Relaxed structures from a DFT study of an O vacancy near the interface of HfSiO4 on Si(001)

They can include metastable forms and reference structures, such as a clean host or a free molecule. Learned potentials proposed many of the starting structures, and made any amorphous part.

A reaction's end (H5Hf19O87Si123, charge +1), relaxed in HSE06:
234
Lattice="10.8885 0 0 0 10.8885 0 -1.2979 0.0441 32.6726" pbc="T T T"
O 1.271 4.029 0.053
O 3.645 6.961 0.084
O 9.345 1.438 0.152
Si 4.836 5.85 0.419
Si 0.363 5.334 0.467
Si 8.216 2.525 0.644
Si 5.716 10.295 0.574
Si 10.401 0.331 0.743
Si 2.332 2.951 0.729
Si 7.503 8.7 0.698
Si 2.708 8.044 0.906
Si 9.417 4.244 1.723
Si 6.577 1.306 1.814
Si 6.498 6.902 1.802
Si 3.89 4.212 1.901
Si 1.117 1.449 2.026
Si 3.982 9.61 2.024
Si 9.234 9.611 1.975
Si 1.179 6.809 2.104
Si 7.948 5.523 3.088
Si 5.248 2.752 3.16
Si 2.521 0.068 3.286
Si 7.908 0.078 3.346
Si 10.652 2.884 3.28
Si 10.617 8.223 3.282
Si 2.564 5.469 3.409
Si 5.229 8.161 3.362
Si 6.622 4.135 4.512
Si 3.871 1.453 4.605
Si 9.292 1.483 4.624
Si 9.239 6.847 4.586
Si 1.139 9.579 4.611
Si 1.133 4.137 4.697
Si 3.878 6.857 4.737
Si 6.574 9.569 4.682
Si -0.224 0.082 5.945
Si 5.191 0.064 5.982
Si 2.496 2.758 6.006
Si 7.928 2.814 5.968
Si 5.274 5.459 5.968
Si 10.621 5.517 5.972
Si 2.476 8.236 6.011
Si 7.931 8.199 6.004
Si 6.567 1.432 7.311
Si 3.872 4.133 7.321
Si 1.095 6.871 7.328
Si 9.307 9.593 7.304
Si 1.125 1.4 7.356
Si 9.282 4.153 7.351
Si 6.577 6.836 7.368
Si 3.833 9.601 7.363
Si 7.923 0.049 8.647
Si 2.482 5.502 8.646
Si 2.469 0.05 8.732
Si -0.248 2.773 8.695
Si 5.214 2.777 8.678
Si 7.93 5.489 8.735
Si -0.247 8.234 8.679
Si 5.192 8.211 8.701
Si 3.862 1.431 10.038
Si 9.248 1.402 10.03
Si 1.14 4.148 10.021
Si 3.803 6.85 10.046
Si 6.578 9.582 10.034
Si 6.543 4.122 10.073
Si 9.289 6.886 10.051
Si 1.099 9.557 10.068
Si -0.295 0.029 11.376
Si 5.216 0.062 11.38
Si 7.875 2.724 11.419
Si 2.521 2.809 11.378
Si -0.223 5.517 11.365
Si 5.165 5.497 11.404
Si 2.449 8.193 11.432
Si 7.913 8.218 11.418
Si 1.126 1.406 12.616
Si 9.271 4.145 12.648
Si 3.858 9.585 12.709
Si 6.511 1.378 12.842
Si 3.85 4.147 12.818
Si 1.09 6.832 12.818
Si 6.515 6.86 12.754
Si 9.249 9.583 12.798
Si -0.217 2.776 13.907
Si 2.461 0.067 13.982
Si 7.871 5.426 14.021
Si 5.182 8.267 14.128
Si 5.165 2.764 14.224
Si 2.482 5.495 14.189
Si -0.308 8.195 14.154
Si 7.86 10.881 14.206
Si 9.331 1.471 15.274
Si 1.06 4.057 15.393
Si 9.097 6.843 15.417
Si 1.167 9.593 15.372
Si 3.676 1.4 15.49
Si 6.614 4.099 15.54
Si 3.865 6.892 15.527
Si 6.522 9.513 15.675
Si -0.111 0.22 16.58
Si -0.502 5.308 16.559
Si 5.631 5.891 16.681
Si 8.351 2.985 16.759
Si 2.73 8.539 16.797
Si 4.884 10.796 16.813
Si 2.015 2.467 16.857
Si 7.319 7.56 16.857
O 9.361 4.208 17.219
O 0.908 1.294 17.368
O 3.83 9.651 17.512
H 10.003 10.345 17.587
O 0.307 6.172 17.668
O 5.323 0.82 18.108
O 8.16 2.068 18.066
H 5.259 5.528 18.07
O 2.358 3.014 18.34
O 2.044 8.219 18.251
O 7.602 7.546 18.476
Hf 0.546 7.186 19.281
O 3.097 0.651 19.596
Si 4.727 1.007 19.59
O 9.854 8.564 19.746
O -0.412 0.469 19.798
Hf 8.749 1.742 19.921
Hf 1.459 2.111 19.907
Hf 3.144 9.421 19.852
O 9.761 5.897 19.987
O 4.114 7.746 20.032
O -0.191 3.254 20.11
O 5.024 2.455 20.211
O 4.264 5.063 20.219
O 7.426 0.401 20.289
O 1.899 6.303 20.33
Hf 8.196 7.298 20.331
O 1.204 9.256 20.277
O 8.257 3.659 20.421
Si -0.298 9.862 20.452
O 5.124 10.538 20.463
Si 9.655 4.394 20.681
Si 3.477 6.403 20.7
O 2.631 3.17 21.047
Si 4.163 3.633 20.964
O 7.511 8.983 21.253
Si 6.546 10.357 21.408
O 6.976 6.253 21.649
O 1.306 0.962 21.835
O 3.087 9.747 22.04
O -0.704 9.922 22.011
O 9.222 1.675 22.104
O 9.891 4.72 22.258
O 3.616 6.625 22.278
O 9.227 7.352 22.349
O 4.824 3.894 22.455
O 6.83 0.528 22.642
O 5.647 9.221 22.612
Si 2.577 0.294 22.656
O 3.762 1.321 22.907
Si 7.907 1.646 23.116
Hf -0.289 0.424 23.236
Si 9.587 6.008 23.196
Hf 7.264 7.988 23.159
Hf 6.465 5.056 23.284
O 7.157 3.054 23.356
Hf 4.058 8.187 23.367
O 5.668 6.953 23.907
O 8.177 5.851 24.021
O 1.962 7.924 23.956
O 1.733 10.893 24.029
Hf 4.622 2.626 24.118
O -0.033 6.104 24.172
O 8.804 0.976 24.34
O 7.754 9.075 24.673
Si 1.274 6.737 24.85
O -0.361 9.991 24.858
O 5.694 1.261 24.998
O 5.599 4.38 25.146
O 2.395 5.614 25.192
O 3.072 3.077 25.265
O 3.734 9.082 25.339
Hf 1.521 9.391 25.542
Hf 8.751 10.282 25.763
Si 2.555 4.319 26.152
O 0.889 7.615 26.156
Si 5.833 1.054 26.566
Si 4.355 9.255 26.847
O 7.35 0.571 26.947
O 9.806 1.089 26.938
O 1.098 4.116 26.867
O 4.863 10.768 27.019
Hf 5.711 4.391 27.153
O 5.577 8.241 27.194
O 1.146 10.478 27.158
O 5.618 2.468 27.283
O 3.594 4.557 27.41
O 8.948 9.157 27.404
O 7.645 4.637 27.683
Si 0.197 0.661 27.774
O 3.166 9.028 27.891
O 1.183 1.851 28.355
O 5.172 6.101 28.634
Hf 8.378 1.024 28.651
Hf 0.645 3.928 28.702
Si 5.758 7.623 28.702
O 9.591 3.109 28.826
Si 8.663 4.492 28.915
Si 8.445 8.843 28.896
O -0.896 5.499 28.985
O 7.363 7.635 29.004
O -0.598 0.238 29.162
O 3.586 0.682 29.218
O 1.637 5.581 29.517
O 7.854 10.214 29.506
Si 2.332 1.559 29.586
O 5.283 3.763 29.579
Hf 3.708 4.962 29.683
O 7.201 2.031 29.777
O 2.414 3.183 29.846
O -1.092 8.443 29.799
O 4.928 8.442 29.81
Hf 3.349 9.637 29.885
Hf 0.183 6.865 30.164
O 7.786 4.495 30.282
O 1.495 8.583 30.256
Si 6.598 3.361 30.431
O 1.536 0.546 30.596
Hf 0.101 10.056 30.71
O 3.906 5.411 31.564
O -0.741 6.274 31.748
O 3.853 10.247 31.728
O 6.206 3.185 31.974
H 6.638 8.387 31.994
O -1.052 10.612 32.12
H 1.716 2.308 32.284
H 0.563 8.756 32.506

A reaction's end (H5Hf19O87Si123, charge +1), relaxed in HSE06:
234
Lattice="10.8885 0 0 0 10.8885 0 -1.2979 0.0441 32.6726" pbc="T T T"
O 9.226 1.414 0.115
O 1.078 4.116 0.067
Si 4.613 5.848 0.3
Si 2.333 8.07 0.448
Si 5.575 10.266 0.495
Si 8.089 2.484 0.618
Si 0.071 5.296 0.615
Si 10.297 0.33 0.722
Si 2.123 2.989 0.701
Si 7.358 8.679 0.666
Si 6.26 6.922 1.741
Si 6.418 1.286 1.752
Si 3.729 4.221 1.833
Si 9.198 4.185 1.802
Si 3.724 9.516 1.786
Si 9.096 9.607 1.926
Si 0.95 1.478 2.029
Si 1.052 6.885 2.002
Si 5.102 2.755 3.094
Si 7.722 5.533 3.061
Si 2.382 0.03 3.175
Si 10.476 8.231 3.236
Si 7.765 0.081 3.291
Si 10.496 2.877 3.32
Si 2.413 5.516 3.323
Si 5.002 8.196 3.267
Si 3.728 1.426 4.519
Si 6.451 4.126 4.49
Si 9.083 6.849 4.527
Si 9.136 1.462 4.619
Si 1.002 9.586 4.56
Si 6.398 9.577 4.599
Si 1.006 4.175 4.653
Si 3.726 6.868 4.687
Si 5.056 0.076 5.933
Si 10.534 0.075 5.918
Si 2.369 2.758 5.935
Si 7.783 2.817 5.945
Si 5.121 5.47 5.932
Si 10.478 5.534 5.932
Si 7.774 8.21 5.935
Si 2.336 8.246 5.973
Si 1.004 1.408 7.311
Si 6.432 1.43 7.285
Si 3.739 4.125 7.281
Si 9.158 4.156 7.316
Si 6.45 6.84 7.324
Si 0.962 6.878 7.296
Si 3.71 9.605 7.322
Si 9.168 9.584 7.262
Si 7.805 0.051 8.618
Si 2.357 5.502 8.611
Si 2.356 0.062 8.695
Si 5.093 2.784 8.653
Si 10.528 2.78 8.662
Si 7.814 5.499 8.7
Si 5.077 8.22 8.666
Si 10.515 8.24 8.652
Si 3.752 1.433 10.017
Si 9.146 1.402 10
Si 1.033 4.145 10.001
Si 6.44 4.124 10.045
Si 3.698 6.848 10.011
Si 9.181 6.883 10.03
Si 0.992 9.563 10.034
Si 6.472 9.58 10.013
Si -0.321 5.517 11.348
Si -0.385 0.04 11.355
Si 5.118 0.069 11.361
Si 7.784 2.73 11.395
Si 2.424 2.814 11.367
Si 5.071 5.503 11.38
Si 2.354 8.198 11.402
Si 7.819 8.222 11.402
Si 1.04 1.406 12.614
Si 9.187 4.139 12.64
Si 6.434 6.853 12.741
Si 3.771 9.583 12.692
Si 6.426 1.381 12.823
Si 3.771 4.149 12.805
Si 1.009 6.829 12.796
Si 9.17 9.588 12.778
Si -0.292 2.783 13.914
Si 2.388 0.067 13.982
Si 7.795 5.421 14.021
Si -0.377 8.199 14.132
Si 5.116 8.271 14.111
Si 5.101 2.775 14.219
Si 2.412 5.502 14.179
Si 7.787 10.889 14.188
Si 9.256 1.469 15.278
Si 1.01 4.055 15.399
Si 9.041 6.842 15.4
Si 1.102 9.578 15.371
Si 3.625 1.4 15.484
Si 3.814 6.897 15.516
Si 6.561 4.091 15.563
Si 6.474 9.505 15.661
Si -0.18 0.207 16.567
Si -0.542 5.326 16.555
Si 5.582 5.902 16.683
Si 8.321 2.985 16.799
Si 2.699 8.549 16.794
Si 4.858 10.805 16.803
Si 1.965 2.45 16.862
Si 7.29 7.558 16.869
O 9.315 4.234 17.218
O 0.857 1.278 17.314
O 3.804 9.663 17.502
H 9.943 10.361 17.604
O 0.271 6.202 17.652
O 5.337 0.807 18.101
O 8.206 2.088 18.13
H 5.191 5.547 18.069
O 2.054 8.218 18.262
O 2.329 2.958 18.356
O 7.629 7.54 18.48
Hf 0.589 7.16 19.291
O 3.159 0.642 19.638
Si 4.791 0.992 19.605
O 9.926 8.557 19.776
O -0.313 0.449 19.857
Hf 3.196 9.412 19.872
Hf 8.841 1.736 19.975
Hf 1.533 2.101 19.996
O 9.818 5.877 20.013
O 4.157 7.73 20.038
O 5.1 2.441 20.221
O -0.122 3.243 20.161
O 4.352 5.047 20.242
O 7.516 0.397 20.323
O 1.963 6.247 20.293
Hf 8.257 7.291 20.335
O 1.28 9.214 20.34
O 8.334 3.64 20.511
Si -0.217 9.838 20.511
O 5.214 10.531 20.471
Si 9.732 4.388 20.738
Si 3.529 6.376 20.701
Si 4.264 3.622 20.997
O 2.728 3.169 21.092
O 7.608 8.975 21.264
Si 6.634 10.346 21.434
O 7.079 6.235 21.662
O 1.408 0.948 21.919
O 3.188 9.746 22.062
O -0.601 9.895 22.076
O 9.336 1.641 22.165
O -0.875 4.733 22.302
O 3.645 6.605 22.278
O 9.315 7.353 22.359
O 4.942 3.877 22.481
O 5.754 9.214 22.613
Si 2.691 0.279 22.726
O 6.938 0.502 22.68
O 3.874 1.317 22.951
Si 8.021 1.606 23.172
Si 9.696 6.03 23.225
Hf 7.37 7.985 23.182
Hf -0.165 0.375 23.325
Hf 6.587 5.038 23.304
Hf 4.152 8.176 23.339
O 7.265 3.017 23.417
O 5.765 6.931 23.887
O 8.285 5.855 24.046
O 2.107 7.958 24.037
O 1.875 10.868 24.111
Hf 4.74 2.619 24.161
O 0.069 6.17 24.205
O 8.914 0.921 24.398
O 7.902 9.036 24.713
Si 1.385 6.771 24.894
O 5.79 1.236 25.045
O -0.192 9.984 24.978
O 5.726 4.379 25.177
O 2.489 5.619 25.206
O 3.975 9.14 25.249
O 3.188 3.091 25.308
Hf 1.753 9.394 25.707
Hf 8.904 10.225 25.836
Si 2.66 4.34 26.181
O 1.027 7.628 26.22
Si 5.98 1.046 26.609
Si 4.561 9.251 26.762
O 1.219 4.176 26.938
O 7.478 0.527 26.998
O -1.004 1.079 27.028
O 5.765 8.229 27.136
O 5.021 10.754 27.098
Hf 5.851 4.403 27.185
O 5.798 2.474 27.309
O 1.269 10.541 27.268
O 3.723 4.59 27.423
O 9.117 9.128 27.499
O 3.248 9.019 27.663
O 7.768 4.722 27.754
Si 0.278 0.685 27.876
O 1.204 1.927 28.443
O 5.291 6.151 28.637
Hf 8.478 0.991 28.719
Si 5.917 7.653 28.666
Hf 0.723 4.028 28.772
O 9.689 3.17 28.861
Si 8.789 4.554 28.983
Si 8.624 8.815 28.995
O 7.502 7.629 29.06
O 3.603 0.765 29.155
O -0.775 5.544 29.218
O -0.503 0.224 29.259
O 5.395 3.813 29.529
Si 2.374 1.631 29.631
Hf 3.801 5.013 29.638
O 1.752 5.679 29.593
O 7.977 10.18 29.576
O 5.038 8.548 29.67
Hf 3.445 9.703 29.722
O 7.309 2.063 29.813
O 2.506 3.256 29.878
O -0.935 8.418 29.941
O 1.662 8.653 30.128
O 7.868 4.537 30.348
Si 6.666 3.386 30.429
Hf 0.467 6.992 30.504
O 1.618 0.632 30.677
Hf 0.24 10.072 30.853
H 8.851 5.859 31.241
O 3.939 5.441 31.535
O 3.866 10.227 31.599
O 9.554 6.222 31.814
O 6.17 3.22 31.942
H 6.492 8.352 31.965
H 1.439 2.37 32.207
O -1.034 10.664 32.15
O 1.963 6.809 32.403

A reaction's end (H5Hf19O87Si123, charge +1), relaxed in r2SCAN:
234
Lattice="10.8885 0 0 0 10.8885 0 -1.2979 0.0441 32.6726" pbc="T T T"
O 1.098 4.012 0.026
O 9.175 1.419 0.099
Si 4.596 5.901 0.281
Si 0.171 5.312 0.452
Si 2.36 8.159 0.465
Si 5.596 10.282 0.484
Si 8.049 2.519 0.604
Si 7.369 8.677 0.639
Si 10.21 0.292 0.666
Si 2.206 2.972 0.671
Si 9.249 4.224 1.683
Si 6.284 6.914 1.719
Si 6.417 1.298 1.756
Si 3.744 4.256 1.831
Si 3.78 9.516 1.811
Si 1.006 1.388 1.887
Si 9.086 9.582 1.937
Si 1.068 6.887 1.958
Si 7.766 5.519 3.013
Si 5.106 2.771 3.088
Si 2.404 0.011 3.159
Si 10.524 2.837 3.181
Si 10.503 8.213 3.221
Si 7.769 0.086 3.289
Si 2.42 5.538 3.31
Si 5.05 8.184 3.271
Si 3.73 1.433 4.504
Si 6.484 4.131 4.465
Si 9.096 6.84 4.505
Si 1.02 9.576 4.548
Si 9.176 1.47 4.569
Si 1.012 4.139 4.58
Si 6.422 9.57 4.606
Si 3.751 6.866 4.68
Si 5.064 0.075 5.92
Si 10.554 0.077 5.896
Si 2.373 2.761 5.915
Si 7.815 2.814 5.914
Si 5.148 5.467 5.92
Si 10.494 5.502 5.89
Si 7.8 8.202 5.932
Si 2.358 8.241 5.965
Si 1.018 1.409 7.301
Si 6.456 1.428 7.262
Si 3.755 4.122 7.264
Si 9.175 4.151 7.303
Si 6.468 6.837 7.321
Si 0.978 6.856 7.268
Si 3.723 9.605 7.318
Si 9.191 9.583 7.25
Si 7.821 0.048 8.609
Si 5.112 2.779 8.638
Si 2.375 5.496 8.603
Si 10.535 8.227 8.634
Si 2.37 0.062 8.69
Si 10.542 2.778 8.657
Si 7.832 5.495 8.694
Si 5.093 8.218 8.664
Si 3.771 1.431 10.013
Si 9.159 1.399 9.998
Si 1.048 4.144 9.999
Si 6.453 4.121 10.04
Si 3.712 6.845 10.01
Si 9.198 6.881 10.026
Si 1.006 9.556 10.027
Si 6.487 9.579 10.012
Si -0.372 0.033 11.353
Si 5.132 0.066 11.367
Si 7.796 2.729 11.397
Si 2.439 2.81 11.367
Si -0.306 5.516 11.353
Si 5.085 5.5 11.382
Si 2.367 8.196 11.405
Si 7.834 8.22 11.404
Si 1.053 1.402 12.616
Si 9.199 4.138 12.648
Si 6.446 6.852 12.748
Si 3.781 9.581 12.702
Si 6.44 1.382 12.832
Si 3.782 4.148 12.812
Si 1.021 6.831 12.807
Si 9.183 9.586 12.786
Si -0.278 2.778 13.923
Si 2.395 0.065 13.995
Si 7.807 5.421 14.034
Si 5.124 8.269 14.126
Si 5.109 2.773 14.232
Si 2.422 5.501 14.192
Si -0.366 8.201 14.151
Si 7.804 10.892 14.201
Si 9.274 1.47 15.298
Si 1.017 4.054 15.414
Si 9.051 6.842 15.421
Si 1.109 9.585 15.398
Si 3.63 1.399 15.501
Si 3.819 6.893 15.538
Si 6.566 4.091 15.579
Si 6.484 9.511 15.675
Si -0.169 0.213 16.608
Si -0.533 5.325 16.578
Si 5.587 5.899 16.709
Si 8.328 2.987 16.813
Si 2.702 8.547 16.816
Si 4.866 10.806 16.819
Si 1.978 2.459 16.887
Si 7.293 7.561 16.886
O 9.324 4.233 17.253
O 0.863 1.29 17.374
O 3.815 9.659 17.526
H 9.944 10.363 17.635
O 0.289 6.201 17.674
O 5.342 0.817 18.114
O 8.203 2.077 18.138
H 5.206 5.549 18.1
O 2.05 8.224 18.288
O 2.352 2.982 18.377
O 7.621 7.548 18.502
Hf 0.578 7.166 19.316
O 3.148 0.641 19.643
Si 4.783 0.994 19.616
O 9.913 8.566 19.796
O -0.312 0.456 19.878
Hf 3.187 9.411 19.884
Hf 8.837 1.739 19.984
Hf 1.518 2.096 19.99
O 9.804 5.882 20.021
O 4.154 7.731 20.065
O 5.094 2.44 20.241
O -0.132 3.249 20.16
O 7.514 0.397 20.33
O 4.335 5.042 20.251
O 1.948 6.251 20.324
Hf 8.244 7.295 20.355
O 1.272 9.216 20.37
O 8.315 3.641 20.518
Si -0.226 9.843 20.535
O 5.207 10.53 20.481
Si 9.717 4.389 20.744
Si 3.522 6.372 20.722
Si 4.246 3.617 21.013
O 2.708 3.16 21.104
O 7.608 8.984 21.284
Si 6.626 10.351 21.445
O 7.049 6.245 21.671
O 1.402 0.95 21.933
O 3.183 9.745 22.074
O -0.617 9.902 22.104
O 9.331 1.658 22.178
O 9.998 4.73 22.311
O 3.647 6.586 22.304
O 9.303 7.356 22.373
O 4.925 3.88 22.495
O 5.746 9.221 22.627
Si 2.692 0.284 22.738
O 6.93 0.511 22.69
O 3.889 1.315 22.948
Si 8.01 1.621 23.18
Si 9.678 6.026 23.238
Hf 7.362 7.996 23.204
Hf -0.164 0.389 23.341
Hf 6.549 5.058 23.319
Hf 4.139 8.181 23.342
O 7.227 3.017 23.441
O 5.753 6.946 23.918
O 2.091 7.966 24.034
O 8.264 5.852 24.056
O 1.881 10.874 24.13
Hf 4.772 2.599 24.172
O 0.049 6.172 24.22
O 8.902 0.946 24.417
O 7.892 9.056 24.734
Si 1.375 6.772 24.895
O -0.197 9.994 25
O 5.788 1.18 25.062
O 5.708 4.388 25.185
O 2.477 5.612 25.186
O 3.983 9.148 25.245
O 3.2 3.079 25.299
Hf 1.762 9.39 25.717
Hf 8.896 10.268 25.838
Si 2.649 4.33 26.161
O 1.026 7.626 26.231
Si 5.962 1.037 26.637
Si 4.577 9.221 26.759
O 1.195 4.142 26.902
O 7.482 0.579 27.041
O -0.969 1.092 27.032
O 5.788 8.197 27.117
O 5.045 10.716 27.148
Hf 5.818 4.401 27.196
O 5.712 2.47 27.298
O 1.294 10.52 27.292
O 3.689 4.614 27.414
O 9.072 9.234 27.544
O 3.262 8.977 27.66
O 7.735 4.682 27.759
Si 0.298 0.668 27.893
O 1.212 1.92 28.456
O 5.304 6.145 28.645
Hf 8.52 1.043 28.721
Hf 0.697 4.011 28.74
Si 5.944 7.64 28.657
O 9.64 3.118 28.895
Si 8.739 4.528 29.016
Si 8.633 8.849 29.036
O -0.81 5.515 29.121
O 7.527 7.653 29.062
O 3.586 0.775 29.165
O -0.474 0.214 29.285
O 5.332 3.787 29.503
O 1.713 5.656 29.543
Hf 3.766 5.03 29.622
Si 2.373 1.657 29.662
O 5.088 8.561 29.662
Hf 3.492 9.705 29.701
O 8.03 10.211 29.727
O 7.234 2.006 29.784
O 2.494 3.277 29.887
O -0.904 8.451 29.923
O 1.692 8.736 30.133
Si 6.6 3.347 30.406
O 7.807 4.468 30.354
Hf 0.337 6.894 30.462
O 1.604 0.702 30.752
Hf 0.374 10.041 30.86
H 8.697 10.408 31.158
O 3.912 5.481 31.511
O 3.878 10.244 31.584
O -0.97 6.221 31.734
O 6.073 3.162 31.911
H 6.532 8.366 31.94
O 9.436 10.552 31.857
H 1.64 2.41 32.219
O 1.979 6.901 32.399

A reaction's end (H5Hf19O87Si123, charge +1), relaxed in r2SCAN:
234
Lattice="10.8885 0 0 0 10.8885 0 -1.2979 0.0441 32.6726" pbc="T T T"
O 9.202 1.458 0.107
Si 4.608 5.888 0.278
Si 0.143 5.39 0.434
Si 5.566 10.274 0.441
Si 2.353 8.158 0.47
Si 8.07 2.539 0.617
Si 7.373 8.71 0.623
Si 10.262 0.364 0.709
Si 2.145 3.03 0.678
Si 6.399 1.315 1.719
Si 9.242 4.272 1.693
Si 6.271 6.958 1.711
Si 3.72 4.276 1.831
Si 3.761 9.55 1.802
Si 9.086 9.636 1.921
Si 0.961 1.504 1.982
Si 1.054 6.916 1.972
Si 7.75 5.561 3.012
Si 5.097 2.79 3.073
Si 2.387 0.067 3.159
Si 10.5 2.934 3.248
Si 10.484 8.26 3.217
Si 7.748 0.115 3.273
Si 2.41 5.569 3.317
Si 5.033 8.224 3.268
Si 3.728 1.464 4.508
Si 6.468 4.162 4.456
Si 9.086 6.88 4.506
Si 1.007 9.619 4.543
Si 9.144 1.512 4.571
Si 1.003 4.205 4.625
Si 6.409 9.609 4.605
Si 3.737 6.904 4.679
Si 5.056 0.108 5.926
Si 10.534 0.117 5.891
Si 2.366 2.794 5.922
Si 7.791 2.849 5.92
Si 5.134 5.498 5.915
Si 10.479 5.56 5.915
Si 7.787 8.239 5.931
Si 2.342 8.28 5.963
Si 1.004 1.44 7.3
Si 6.441 1.461 7.272
Si 3.746 4.154 7.269
Si 9.16 4.184 7.305
Si 0.967 6.905 7.283
Si 6.456 6.867 7.318
Si 3.712 9.636 7.319
Si 9.179 9.619 7.251
Si 7.809 0.079 8.612
Si 5.098 2.811 8.646
Si 2.363 5.528 8.605
Si 10.522 8.268 8.644
Si 2.356 0.091 8.691
Si 10.529 2.808 8.658
Si 7.818 5.524 8.696
Si 5.081 8.246 8.663
Si 9.15 1.426 10.001
Si 3.758 1.458 10.015
Si 6.444 4.149 10.045
Si 1.037 4.171 10
Si 3.702 6.872 10.013
Si 9.187 6.909 10.027
Si 0.996 9.588 10.035
Si 6.476 9.605 10.013
Si -0.383 0.06 11.36
Si 5.12 0.09 11.367
Si 2.426 2.834 11.37
Si 7.786 2.753 11.4
Si -0.319 5.542 11.354
Si 5.073 5.523 11.385
Si 2.357 8.22 11.408
Si 7.823 8.244 11.406
Si 1.044 1.424 12.622
Si 9.191 4.159 12.651
Si 6.437 6.871 12.749
Si 3.773 9.603 12.704
Si 6.431 1.402 12.834
Si 3.772 4.167 12.814
Si 1.011 6.852 12.808
Si 9.174 9.607 12.788
Si -0.287 2.798 13.928
Si 2.385 0.082 13.999
Si 7.796 5.436 14.036
Si 5.117 8.287 14.125
Si 7.794 0.022 14.203
Si 5.099 2.79 14.235
Si 2.41 5.517 14.192
Si -0.376 8.22 14.153
Si 9.267 1.485 15.301
Si 1.012 4.066 15.42
Si 9.043 6.855 15.42
Si 1.101 9.598 15.402
Si 3.625 1.41 15.504
Si 3.813 6.906 15.531
Si 6.558 4.103 15.584
Si 6.48 9.521 15.676
Si -0.176 0.228 16.611
Si -0.543 5.334 16.575
Si 5.577 5.913 16.709
Si 8.321 2.996 16.82
Si 2.697 8.553 16.811
Si 4.862 10.811 16.817
Si 1.975 2.467 16.893
Si 7.288 7.569 16.889
O 9.314 4.247 17.257
O 0.856 1.302 17.382
O 3.811 9.662 17.525
H 9.932 10.378 17.636
O 0.281 6.213 17.667
O 5.345 0.813 18.115
O 8.206 2.084 18.146
H 5.19 5.565 18.098
O 2.055 8.218 18.286
O 2.358 2.979 18.384
O 7.62 7.543 18.505
Hf 0.584 7.158 19.315
O 3.154 0.628 19.646
Si 4.789 0.98 19.618
O 9.917 8.552 19.795
O -0.308 0.443 19.88
Hf 3.193 9.396 19.876
Hf 8.843 1.727 19.988
Hf 1.525 2.083 19.991
O 9.813 5.867 20.023
O 4.159 7.715 20.062
O 5.103 2.424 20.245
O -0.128 3.232 20.161
O 4.345 5.024 20.245
O 7.522 0.381 20.331
O 1.956 6.23 20.309
Hf 8.252 7.278 20.352
O 1.277 9.2 20.368
O 8.322 3.628 20.532
Si -0.221 9.829 20.534
O 5.215 10.512 20.478
Si 9.726 4.376 20.748
Si 3.527 6.352 20.712
Si 4.254 3.602 21.012
O 2.715 3.146 21.108
O 7.62 8.965 21.284
Si 6.635 10.33 21.442
O 7.062 6.225 21.673
O 1.409 0.93 21.932
O 3.187 9.721 22.069
O -0.609 9.881 22.104
O 9.341 1.636 22.187
O -0.875 4.715 22.314
O 3.646 6.56 22.295
O 9.313 7.338 22.381
O 4.936 3.864 22.494
O 5.754 9.195 22.618
Si 2.698 0.26 22.734
O 6.939 0.482 22.693
O 3.898 1.288 22.938
Si 8.02 1.589 23.19
Si 9.691 6.007 23.244
Hf 7.367 7.972 23.201
Hf -0.154 0.365 23.343
Hf 6.564 5.031 23.32
Hf 4.145 8.156 23.327
O 7.239 2.987 23.447
O 5.758 6.919 23.911
O 2.111 7.925 24.048
O 8.275 5.827 24.059
O 1.887 10.849 24.126
Hf 4.777 2.573 24.161
O 0.061 6.144 24.228
O 8.912 0.899 24.422
O 7.891 9.024 24.743
Si 1.387 6.736 24.91
O -0.182 9.959 24.997
O 5.791 1.16 25.056
O 5.72 4.356 25.188
O 2.483 5.572 25.213
O 3.997 9.158 25.21
O 3.204 3.038 25.29
Hf 1.772 9.36 25.717
Hf 8.919 10.213 25.846
Si 2.659 4.278 26.172
O 1.034 7.598 26.238
Si 5.989 1.002 26.624
Si 4.574 9.22 26.725
O 1.208 4.09 26.92
O 7.504 0.521 27.009
O -0.98 1.029 27.061
O 5.76 8.174 27.095
O 5.048 10.7 27.142
Hf 5.851 4.361 27.195
O 5.781 2.429 27.314
O 1.295 10.488 27.298
O 3.706 4.527 27.424
O 9.161 9.07 27.519
O 3.244 8.956 27.6
O 7.762 4.682 27.771
Si 0.282 0.601 27.924
O 1.169 1.866 28.504
O 5.274 6.087 28.595
Si 5.864 7.592 28.625
Hf 8.491 1.01 28.739
Hf 0.704 3.976 28.757
O 9.663 3.116 28.896
Si 8.489 8.832 28.939
Si 8.78 4.535 29.022
O 7.444 7.598 29.035
O -0.756 5.505 29.147
O 3.537 0.693 29.156
O -0.504 0.099 29.296
O 5.384 3.761 29.509
O 7.861 10.186 29.517
Hf 3.8 4.957 29.628
O 1.764 5.615 29.586
O 4.978 8.467 29.64
Si 2.361 1.612 29.676
Hf 3.391 9.625 29.663
O 7.271 2.009 29.831
O 2.521 3.228 29.88
O 1.542 8.678 30.032
O -1.19 8.371 30.122
Si 6.651 3.357 30.433
O 7.848 4.487 30.362
Hf 0.527 6.885 30.543
O 1.595 0.713 30.804
H 9.214 7.954 30.874
Hf 0.312 10.122 30.981
O 3.925 5.457 31.512
O 3.785 10.135 31.558
O -1.008 6.348 31.733
O 6.101 3.21 31.93
H 6.527 8.372 31.926
O -1.143 10.662 32.099
H 1.552 2.426 32.234
O 1.954 6.869 32.349
O -0.197 4.161 32.657
